Relaxed structures from a DFT study of these cases:
- interstitial S in TiC (Fm-3m)
- a neutral C vacancy in TiC (Fm-3m)
- S trapped at a vacancy of C in TiC (Fm-3m)
- a neutral Ti vacancy in TiC (Fm-3m); reconstructed, with host C displaced off the lattice sites
- S trapped at a vacancy of Ti in TiC (Fm-3m)
- S migration by the interstitial mechanism in TiC (Fm-3m); at rest S takes a site of C and pushes that atom out

They can include metastable forms, forms that only their symmetry keeps from distorting, and reference structures, such as a clean host or a free molecule. Many lattices were held, and may come from another functional. Learned potentials proposed many of the starting structures, and made any amorphous part.

A supercell (64 C, 1 S and 64 Ti atoms), relaxed in r2SCAN:
129
Lattice="0 8.6642 8.6642 8.6642 0 8.6642 8.6642 8.6642 0" pbc="T T T"
C 6.591 6.506 2.142
C 2.154 2.163 2.172
S 4.323 4.364 2.173
C 8.676 8.672 2.167
Ti 10.822 8.652 2.169
C 4.193 6.515 4.212
C 4.325 2.165 4.344
C 6.494 4.341 4.342
Ti 6.542 6.512 4.322
C 8.651 6.501 4.341
Ti 10.828 6.499 4.334
C 6.49 8.668 4.329
Ti 8.664 8.666 4.342
C 10.822 8.662 4.34
Ti 12.991 8.652 4.339
Ti 6.494 10.829 4.338
C 8.65 10.817 4.343
Ti 10.811 10.806 4.35
C 2.117 4.3 4.38
Ti 8.676 4.33 4.351
Ti 8.606 12.953 4.359
Ti 4.313 4.268 4.501
Ti 1.912 6.398 4.583
Ti 6.5 0.012 6.492
C 6.499 2.171 6.5
Ti 8.658 2.174 6.502
C 4.322 4.334 6.529
Ti 6.503 4.345 6.506
C 8.659 4.337 6.502
Ti 10.812 4.329 6.485
C 6.476 6.502 6.481
Ti 8.663 6.505 6.501
C 10.821 6.501 6.512
C 4.322 8.661 6.486
Ti 6.492 8.659 6.498
C 8.658 8.657 6.504
Ti 10.822 8.665 6.498
C 12.993 8.673 6.484
C 6.492 10.819 6.498
Ti 8.653 10.814 6.51
C 10.819 10.817 6.513
Ti 12.995 10.815 6.518
Ti 6.5 12.98 6.487
C 8.643 12.974 6.519
Ti 8.613 15.158 6.548
C 2.14 6.485 6.576
Ti 4.308 6.513 6.553
Ti 10.803 12.954 6.556
Ti 10.842 6.508 8.62
C 13.02 6.507 8.572
Ti 13.009 8.714 8.616
C 15.182 8.684 8.642
C 6.516 12.984 8.646
Ti 8.668 0.013 8.661
Ti 6.507 2.18 8.653
C 8.662 2.171 8.661
C 6.497 4.34 8.664
Ti 8.655 4.344 8.658
C 10.82 4.341 8.669
C 4.334 6.502 8.653
Ti 6.496 6.503 8.666
C 8.681 6.502 8.686
C 2.165 8.67 8.672
Ti 4.329 8.657 8.657
C 6.5 8.659 8.662
Ti 8.666 8.659 8.672
C 10.833 8.668 8.671
C 4.33 10.823 8.655
Ti 6.502 10.821 8.662
C 8.665 10.819 8.671
Ti 10.826 10.828 8.67
C 13 10.843 8.657
Ti 8.676 12.982 8.663
C 10.83 12.99 8.68
Ti 12.999 12.995 8.684
C 8.675 15.163 8.669
Ti 10.828 15.163 8.693
Ti 13.281 6.657 10.545
C 8.632 4.335 10.839
Ti 10.661 4.265 10.844
C 6.509 6.502 10.828
C 4.335 8.645 10.828
Ti 6.505 8.657 10.833
C 8.676 8.661 10.839
Ti 10.84 8.724 10.835
C 13.058 8.743 10.765
Ti 15.21 8.715 10.818
Ti 4.33 10.69 10.827
C 6.505 10.823 10.832
Ti 8.676 10.821 10.835
C 10.828 10.835 10.832
C 15.169 10.843 10.827
Ti 17.308 10.814 10.829
Ti 13.002 10.852 10.826
Ti 6.657 12.985 10.829
C 8.697 12.991 10.836
Ti 10.843 12.997 10.839
C 12.997 13.004 10.828
Ti 15.143 12.994 10.827
Ti 8.707 15.174 10.834
C 10.839 15.163 10.842
Ti 12.993 15.154 10.832
Ti 8.609 6.51 10.854
C 10.955 6.513 10.97
C 11.909 6.925 11.922
C 8.584 6.485 13.022
C 6.489 8.67 12.996
Ti 8.647 8.676 13.012
C 10.784 8.699 13.042
Ti 12.994 8.727 12.992
Ti 6.504 10.826 13.004
C 8.659 10.833 13.003
Ti 10.824 10.837 13.002
C 12.995 10.836 12.998
C 10.823 13 13.003
Ti 12.987 12.996 12.984
C 15.146 12.989 12.996
C 12.984 15.163 12.987
Ti 15.132 15.162 12.997
C 12.989 12.992 15.129
Ti 12.992 15.17 15.119
C 8.653 8.67 15.17
Ti 10.815 8.676 15.178
C 10.822 10.833 15.167
Ti 12.992 10.82 15.151
C 15.156 15.164 15.15
Ti 12.997 12.979 17.168
Ti 10.819 10.824 17.318
Ti 15.224 15.165 17.265

A supercell (64 C, 1 S and 64 Ti atoms), relaxed in r2SCAN:
129
Lattice="0 8.6642 8.6642 8.6642 0 8.6642 8.6642 8.6642 0" pbc="T T T"
C 2.156 2.176 2.181
S 4.321 4.341 2.2
C 6.489 6.507 2.182
Ti 8.673 6.515 2.165
Ti 6.505 8.665 2.179
C 8.663 8.665 2.166
Ti 10.813 8.653 2.165
Ti 8.661 10.821 2.177
C 8.647 6.506 4.332
Ti 10.826 6.501 4.332
C 6.479 8.651 4.337
Ti 8.662 8.666 4.335
C 10.822 8.682 4.331
Ti 6.497 10.83 4.336
C 8.677 10.848 4.338
C 4.345 2.133 4.35
C 6.531 4.32 4.35
C 2.247 4.527 4.427
C 4.138 6.419 4.426
Ti 6.527 6.491 4.357
Ti 10.839 10.801 4.353
Ti 4.466 4.203 4.526
C 3.005 5.655 5.167
C 2.249 6.417 6.303
C 6.521 2.141 6.518
Ti 8.666 2.163 6.506
Ti 6.54 4.311 6.543
C 8.676 4.326 6.505
C 6.517 6.501 6.512
Ti 8.671 6.505 6.496
C 10.828 6.502 6.484
C 13.001 8.65 6.505
C 4.334 8.655 6.5
Ti 6.505 8.673 6.498
C 8.661 8.667 6.49
Ti 10.825 8.656 6.495
Ti 15.164 8.66 6.506
Ti 4.331 10.822 6.49
C 6.499 10.829 6.495
Ti 8.656 10.825 6.497
C 10.827 10.81 6.512
Ti 13.018 10.788 6.542
Ti 6.505 12.996 6.489
C 8.673 12.993 6.499
C 4.418 4.241 6.606
Ti 4.431 6.505 6.601
Ti 10.83 12.893 6.602
Ti 8.65 4.324 8.649
C 8.652 6.505 8.645
Ti 10.816 6.511 8.623
C 2.165 8.645 8.642
Ti 8.65 8.678 8.648
C 10.822 8.676 8.645
C 8.682 15.161 8.643
C 8.669 2.157 8.668
C 6.512 4.322 8.683
C 10.819 4.333 8.663
C 4.34 6.497 8.682
Ti 6.506 6.503 8.674
C 12.994 6.508 8.664
Ti 0.012 8.649 8.654
Ti 4.329 8.659 8.657
C 6.494 8.67 8.659
Ti 13.002 8.676 8.652
C 15.169 8.659 8.668
C 4.327 10.823 8.659
Ti 6.498 10.832 8.659
C 8.658 10.834 8.66
Ti 10.826 10.821 8.674
C 13.007 10.813 8.684
Ti 15.181 10.809 8.681
C 6.503 13 8.659
Ti 8.669 13 8.658
C 10.83 12.988 8.68
Ti 13.017 12.977 8.697
Ti 10.845 15.147 8.682
C 10.782 6.546 10.742
C 8.634 4.341 10.835
Ti 10.672 4.357 10.789
C 6.477 6.501 10.824
Ti 8.582 6.525 10.763
Ti 12.965 6.656 10.8
C 4.322 8.638 10.83
Ti 6.492 8.665 10.818
C 8.634 8.694 10.803
Ti 10.8 8.746 10.764
C 12.986 8.692 10.834
Ti 4.323 10.687 10.829
C 6.502 10.826 10.827
Ti 8.664 10.838 10.82
Ti 13.002 10.845 10.835
C 15.165 10.826 10.84
C 10.826 10.851 10.825
Ti 6.64 13.004 10.834
C 8.689 13.005 10.829
Ti 10.84 13.002 10.84
C 12.999 12.992 10.844
Ti 15.147 12.988 10.832
C 10.826 15.166 10.811
Ti 12.99 15.152 10.838
Ti 10.556 6.774 12.734
C 8.573 6.533 12.966
C 6.482 8.667 12.997
Ti 8.596 8.73 12.982
Ti 12.974 8.698 13.014
C 10.795 8.754 12.966
Ti 6.519 10.808 13.005
C 8.661 10.846 12.997
C 12.996 10.824 13.002
Ti 10.826 10.864 12.996
Ti 8.686 13.001 13.011
C 10.831 13.009 12.998
Ti 12.994 12.996 12.992
C 15.168 12.995 13.003
Ti 17.294 13.016 13.009
C 12.982 15.162 12.998
Ti 15.127 15.165 12.994
Ti 12.991 17.306 13.007
Ti 8.645 6.497 15.138
Ti 10.83 8.684 15.14
C 12.999 12.993 15.142
C 8.671 8.655 15.155
C 10.832 10.821 15.161
Ti 10.822 12.997 15.151
Ti 12.993 15.169 15.151
C 15.17 15.16 15.161
Ti 12.992 12.994 17.196
Ti 10.821 10.822 17.321
Ti 15.167 15.167 17.324

A supercell (63 C, 1 S and 64 Ti atoms), relaxed in r2SCAN:
128
Lattice="0 8.6642 8.6642 8.6642 0 8.6642 8.6642 8.6642 0" pbc="T T T"
S 2.166 2.166 2.166
C 4.343 4.342 2.166
Ti 6.511 4.345 2.166
Ti 4.345 6.511 2.166
C 6.498 6.498 2.166
Ti 8.651 6.484 2.165
Ti 6.485 8.65 2.165
C 8.653 8.653 2.165
C 4.343 2.166 4.343
Ti 6.511 2.166 4.345
C 2.167 4.343 4.343
Ti 4.34 4.34 4.34
C 6.501 4.335 4.335
Ti 8.663 4.333 4.333
Ti 2.166 6.511 4.345
C 4.335 6.501 4.335
Ti 6.499 6.498 4.336
C 8.662 6.495 4.334
Ti 4.333 8.663 4.333
C 6.495 8.662 4.334
Ti 8.659 8.658 4.338
C 10.83 8.654 4.342
C 8.654 10.83 4.342
Ti 10.833 10.833 4.48
Ti 4.345 2.166 6.511
C 6.498 2.166 6.498
Ti 8.651 2.165 6.485
Ti 2.166 4.345 6.511
C 4.335 4.335 6.501
Ti 6.499 4.336 6.499
C 8.662 4.334 6.495
C 2.166 6.498 6.498
Ti 4.336 6.498 6.499
C 6.498 6.498 6.498
Ti 8.661 6.499 6.499
C 10.83 6.498 6.498
Ti 2.165 8.65 6.485
C 4.334 8.662 6.495
Ti 6.499 8.661 6.499
C 8.662 8.662 6.501
Ti 10.831 8.653 6.511
C 12.998 8.661 6.501
Ti 4.342 10.829 6.485
C 6.498 10.83 6.498
Ti 8.653 10.83 6.511
C 10.829 10.829 6.527
C 8.661 12.998 6.5
Ti 6.485 2.165 8.651
C 8.653 2.165 8.653
Ti 4.333 4.333 8.663
C 6.495 4.334 8.662
Ti 8.659 4.338 8.658
C 10.83 4.341 8.654
Ti 2.165 6.484 8.651
C 4.334 6.495 8.662
Ti 6.499 6.499 8.661
C 8.662 6.5 8.662
Ti 10.831 6.511 8.653
C 12.998 6.5 8.661
C 2.165 8.653 8.653
Ti 4.338 8.658 8.659
C 6.501 8.662 8.662
Ti 8.664 8.664 8.664
C 10.83 8.664 8.664
Ti 12.997 8.662 8.663
C 15.159 8.661 8.661
C 4.342 10.83 8.654
Ti 6.511 10.83 8.653
C 8.664 10.83 8.664
Ti 10.831 10.831 8.675
C 12.995 10.83 8.665
C 6.501 12.998 8.661
Ti 8.663 12.997 8.663
C 10.83 12.995 8.665
C 8.661 15.158 8.661
C 8.654 4.341 10.83
Ti 10.834 4.48 10.834
C 6.498 6.498 10.83
Ti 8.653 6.511 10.831
C 10.829 6.527 10.829
C 4.342 8.654 10.83
Ti 6.511 8.653 10.831
C 8.664 8.664 10.83
Ti 10.831 8.675 10.831
C 12.995 8.665 10.83
Ti 4.48 10.833 10.833
C 6.527 10.829 10.829
Ti 8.675 10.831 10.831
C 10.83 10.83 10.83
Ti 12.985 10.829 10.829
C 15.132 10.831 10.831
Ti 17.18 10.826 10.826
C 8.665 12.995 10.83
Ti 10.829 12.985 10.829
C 12.996 12.996 10.83
Ti 15.149 13.006 10.829
C 10.831 15.132 10.831
Ti 13.006 15.149 10.829
Ti 10.826 17.18 10.827
C 8.661 6.5 12.998
C 6.501 8.661 12.998
Ti 8.663 8.662 12.997
C 10.83 8.665 12.995
C 8.665 10.83 12.995
Ti 10.829 10.829 12.985
C 12.996 10.83 12.996
Ti 15.149 10.829 13.006
C 10.83 12.996 12.996
Ti 12.996 12.996 12.996
C 15.159 12.998 12.998
Ti 17.322 13.001 13.001
Ti 10.829 15.149 13.007
C 12.998 15.159 12.998
Ti 15.161 15.161 12.999
Ti 13.001 17.322 13.001
C 10.831 10.831 15.132
Ti 10.829 13.006 15.149
C 8.661 8.661 15.159
C 12.998 12.998 15.159
Ti 15.161 12.998 15.161
Ti 12.999 15.161 15.161
C 15.162 15.161 15.162
Ti 17.324 15.161 15.161
Ti 15.161 17.323 15.161
Ti 10.827 10.827 17.18
Ti 13.002 13.001 17.322
Ti 15.161 15.161 17.324
Ti 17.32 17.32 17.32

A supercell (64 C, 1 S and 63 Ti atoms), relaxed in r2SCAN:
128
Lattice="0 8.6642 8.6642 8.6642 0 8.6642 8.6642 8.6642 0" pbc="T T T"
Ti 4.331 4.331 -0.001
C 2.174 2.174 2.166
Ti 4.348 2.178 2.174
Ti 2.178 4.348 2.174
C 4.331 4.331 2.174
Ti 6.484 4.316 2.173
Ti 4.315 6.484 2.173
C 6.486 6.487 2.168
S 8.663 8.664 2.163
C 4.337 2.168 4.339
C 2.168 4.337 4.339
Ti 4.331 4.332 4.34
C 6.495 4.327 4.339
C 4.326 6.495 4.339
Ti 6.483 6.483 4.348
C 8.662 6.482 4.342
C 6.482 8.663 4.342
C 10.847 8.666 4.342
Ti 12.996 8.663 4.336
C 8.665 10.848 4.342
Ti 8.662 12.996 4.336
Ti 2.18 2.181 4.351
Ti 8.664 8.664 4.47
C 6.527 2.136 6.506
Ti 4.328 2.175 6.503
Ti 8.685 2.271 6.472
Ti 2.174 4.328 6.503
C 4.331 4.332 6.504
Ti 6.489 4.336 6.503
C 8.67 4.303 6.503
C 2.135 6.528 6.506
Ti 4.335 6.489 6.503
C 6.492 6.492 6.505
Ti 8.662 6.498 6.509
C 10.831 6.495 6.499
Ti 15.053 8.643 6.476
Ti 2.271 8.685 6.472
C 4.303 8.67 6.503
Ti 6.498 8.663 6.509
C 8.662 8.663 6.533
Ti 10.829 8.666 6.513
C 13.023 8.657 6.501
C 6.495 10.831 6.498
Ti 8.666 10.83 6.513
C 10.835 10.836 6.505
C 8.656 13.023 6.501
Ti 8.643 15.053 6.476
C 8.719 1.939 8.602
Ti 6.494 2.169 8.646
Ti 2.168 6.494 8.646
C 15.384 8.606 8.601
C 1.938 8.72 8.602
C 8.606 15.384 8.6
Ti 4.331 4.331 8.661
C 6.512 4.314 8.66
C 10.837 4.337 8.663
Ti 8.68 4.36 8.656
C 4.313 6.513 8.66
Ti 6.496 6.496 8.662
C 8.665 6.479 8.664
Ti 10.826 6.501 8.663
C 12.989 6.489 8.664
Ti 12.968 8.646 8.659
Ti 4.36 8.68 8.656
C 6.478 8.665 8.664
Ti 8.665 8.666 8.662
C 10.848 8.661 8.663
C 4.337 10.838 8.663
Ti 6.501 10.827 8.663
C 8.661 10.849 8.663
Ti 10.832 10.832 8.662
C 13.012 10.816 8.66
C 6.489 12.989 8.664
Ti 8.646 12.968 8.659
C 10.815 13.013 8.66
Ti 6.492 4.337 10.82
C 8.665 4.35 10.822
Ti 4.337 6.492 10.82
C 6.494 6.494 10.82
Ti 8.662 6.496 10.812
C 10.828 6.497 10.829
C 4.349 8.666 10.822
Ti 6.495 8.663 10.812
C 8.661 8.661 10.838
Ti 10.832 8.665 10.813
C 12.977 8.661 10.823
C 6.497 10.828 10.829
Ti 8.665 10.833 10.813
C 10.831 10.831 10.82
Ti 12.989 10.835 10.82
C 15.16 10.829 10.824
C 8.66 12.977 10.823
Ti 10.835 12.99 10.82
C 12.995 12.995 10.822
C 10.829 15.161 10.824
Ti 8.672 2.29 10.88
Ti 2.289 8.672 10.88
Ti 15.035 8.658 10.877
Ti 8.657 15.035 10.877
Ti 8.663 8.663 12.858
Ti 6.501 6.501 12.994
C 8.661 6.517 13.006
Ti 10.816 6.51 13.007
C 6.516 8.662 13.006
C 10.813 8.666 13.004
Ti 12.991 8.663 12.996
Ti 6.51 10.816 13.007
C 8.666 10.814 13.004
Ti 10.824 10.825 12.994
C 12.996 10.833 12.99
Ti 15.151 10.839 13.003
Ti 8.663 12.992 12.996
C 10.833 12.997 12.99
Ti 12.994 12.994 12.983
C 15.159 12.994 12.991
Ti 10.839 15.151 13.003
C 12.994 15.159 12.991
C 10.835 10.835 15.145
C 15.155 15.156 15.146
Ti 13.01 10.846 15.151
Ti 10.845 13.01 15.151
C 12.995 12.996 15.155
Ti 15.143 12.98 15.151
Ti 12.979 15.143 15.151
C 9.192 9.193 17.011
C 16.795 16.796 17.005
Ti 10.889 10.889 17.323
Ti 15.102 15.102 17.32
